Calculated properties

crystal  symmetry  system  theory  remark  result
decomposition of chemisorbed or physisorbed Al(CH3)3Cl to surface-bound Al(CH3)3 and Cl on Al/Sc-terminated Al3Sc(111)  -  -  RPBE//rev-vdW-DF2  an adsorbate has partly split; the path may rise further; only an estimate, as no saddle converged  activation energy from the adsorbed reactant 0.20 eV
first transition state (TS1) for HF2⁻ attack on Si(CH3)2(NH2)-NHSiH3 (a cluster representing SiCN) leading to Si–N bond rupture in water  -  3 further explicit waters, etchant at 1 mol/L, associative path; at this point: Si-F forms  ωB97M-V/SMD//B3LYP-D4  -  Si-N Wiberg bond order (bond to the leaving group) 0.83; partial charge on the central Si from IAO population analysis 1.61 e; leaving N atom charge (IAO) -1.16 e; Wiberg bond index of the forming Si–F bond 0.19
diamond-cubic Ge  Fd-3m  interstitial F next to interstitial H, at the measured lattice, charge 0, atom: Ge with 1 H at 1.82 Å, 1 F at 1.90 Å and 3 Ge at 2.44 to 2.45 Å, 1.8 Å from the defect  PBEsol ΔSCF on r2SCAN geometries  such values missed their lab check; one k-point can split like atoms by about 0.3 eV  Ge 2p core-level binding energy shift from the defect-free crystal 0.38 eV
monoclinic HfO2  P21/c  Mo on Hf's site, in its lowest form at each charge  DD-r2SCAN  the supercell may bias an open shell's anisotropy; not checked against measurements  lowest eigenvalue of the elastic dipole tensor in charge state +1, with the Fermi level at the VBM (positive for lattice expansion) -10.7 eV; intermediate principal value of the elastic dipole tensor (positive = expansive) for charge state +1, Fermi level at the VBM -5.7 eV; highest principal component of the elastic dipole tensor, P_max (charge state +1, Fermi level at the valence band maximum, positive for expansion of the host) -3.8 eV
clean α-Al2O3(0001) surface  -  N atom (bonded to 3 C, and to Al of the surface) of intact adsorbed NMe3, coverage 0.73 per nm²  r2SCAN on r2SCAN+rVV10 geometries  -  ground-state q_Bader(N) -1.28 e; net Bader charge of the core-ionized nitrogen atom, core-hole charge included -1.22 e; adsorbate Bader electron gain in the core-hole state (overstates charge transfer) 0.10
polar orthorhombic (Pca21) Hf0.5Zr0.5O2 with V on 6.25% of the cation sites and N on 3.12% of the anion sites  -  stress-free, one quasi-random Hf15Zr15V2O62N2 cell, lowest unconstrained path found for polarization reversal in 32 formula units  PBEsol  not checked against measurements  ferroelectric switching energy barrier 44.9 meV per formula unit
aqueous cleavage of the Si-H bond of Si-H on the dimer of a nine-atom cage cut from Si(100) and capped with H (a cluster model of silicon) by HF  -  3 further explicit waters, etchant at 1 mol/L, direct path with no adduct  ωB97M-V/SMD//B3LYP-D4  this method missed its lab check  ΔG of the reactant complex vs. separated reactants (25 °C) 27.9 kJ mol⁻¹; Gibbs energy of activation Δ‡G from separated reactants (silicon–fluorine bond formation, silicon–hydrogen bond cleavage and 3 hydrogen transfers, T = 25 °C) 122.2 kJ mol⁻¹; G(product complex) − G(separated reactants) at 25 °C -22.8 kJ mol⁻¹
Al2O3 on Al0.25Ga0.75N(0001)  -  Al atom (bonded to 4 O at 1.71 to 1.81 Å; 2.5 Å from the defect's centre; 4.2 Å into the amorphous Al2O3 from the interface at the N face (000-1) of Al0.25Ga0.75N) at an O vacancy (charge +1; spin moment 1 μB; 3.2 Å into the amorphous Al2O3 from the interface at the N face (000-1) of Al0.25Ga0.75N) in a stack  HSE06 ΔSCF  atoms' shifts narrowly missed their lab check; one small model of the interface; the glass has partly ordered; the mean of any spin-split line; the frozen core made Al's shifts 12% off in test molecules  Al 2p CLS vs. the same atom with the defect absent 0.18 eV
reaction Al(N(CH3)2)2(EtCp)* → Al(N(CH3)2)(EtCp)* + N(CH3)2* on Al/Ir-terminated IrAl(110)  -  -  rev-vdW-DF2  this method puts whole depositions too far uphill  ΔE of reaction with adsorbates at infinite separation -0.01 eV
a-Si3N4 surface bearing 4.3 NH2 groups and 4.3 NH groups per nm²  -  inhibitor layer of CF3COOH (bound by CF3COOH + NH2* → C2O2F3* + NH3), 1.16 nm² cell  optB88-vdW//r2SCAN+rVV10  r2SCAN+rVV10 missed its lab check on layers' densities and losses; one patch of a glass that a learned potential made; the slab has a lower form  reaction energy per added molecule from 0 to 0.9 per nm² -1.02 eV; reaction energy per added molecule from 0.9 to 1.7 per nm² -0.74 eV; reaction energy per added molecule from 1.7 to 2.6 per nm² -0.64 eV; reaction energy per added molecule from 2.6 to 3.4 per nm² -0.42 eV; reaction energy per added molecule from 3.4 to 4.3 per nm² -0.27 eV
Si(CH3)2(N(C(CH3)(NCH3))(CH3)) adsorbed on Ni(111)  -  -  RPBE//rev-vdW-DF2  the same calculation in rev-vdW-DF2 missed its lab check  formation energy relative to CH4(g), NH3(g), SiH4(g) and H2(g) 5.82 eV
HfZrO4  Pc  interstitial H next to interstitial O, polar orthorhombic phase, Hf and Zr in alternate (001) planes, charge -3, C1 symmetry  r²SCAN  -  d_min(H–Zr) at the defect (96-atom host supercell, 1 k-point) 1.919 Å; O–Zr separation averaged over 2 neighbours of the defect's oxygen atom (96-site supercell, single-k-point sampling) 2.071 Å; net μ_spin 0 μ_B
BH2F(a) → BHF(a) + H(a) on the Ru(0001) facet  -  -  harmonic transition-state theory on RPBE//rev-vdW-DF2  a reactant or product has no intact minimum  log10 γ at 300 °C, γ = reaction probability per gas-surface collision 0.0
amorphous In-Ga-O with In:Ga = 1:2  -  O atom (neighbours Ga at 1.98 Å (which has 5 O), In at 2.19 Å (5 O), Ga at 2.20 Å (6 O), In at 2.32 Å (4 O); 2.22 Å from the defect) at an O vacancy (charge +1; the missing O was bonded to 2 In and 1 Ga; nearest metals Ga at 1.9 Å, In at 2.1 Å, In at 2.4 Å, Ga at 3.0 Å and Ga at 3.4 Å)  r²SCAN  not checked against measurements; a learned potential made the glass; this form is never the stable one in HSE06  ¹⁷O a_iso -48.1 MHz; principal ¹⁷O HFCC (smallest in magnitude) -37.0 MHz; ¹⁷O hyperfine principal value (intermediate in magnitude) -37.1 MHz; ¹⁷O hyperfine coupling A_zz (largest-magnitude principal value) -70.2 MHz
gas-phase dissociative ionization e⁻ + APTES → CH3CH2OSi(OCH2CH3)CH2CH2CH2NH2 + OEt⁺ (rearranged) + 2 e⁻  -  parent molecule: (3-aminopropyl)triethoxysilane  ωB97M-V//ωB97X-D3(BJ)  not checked against measurements  0 K thermochemical threshold energy 11.46 eV
gas-phase dissociative ionization e⁻ + InBr3(thf) → InBr2(thf) + Br⁺ + 2 e⁻  -  thf: tetrahydrofuran  ωB97M-V//ωB97X-D3(BJ)  not checked against measurements  0 K thermochemical threshold energy 15.10 eV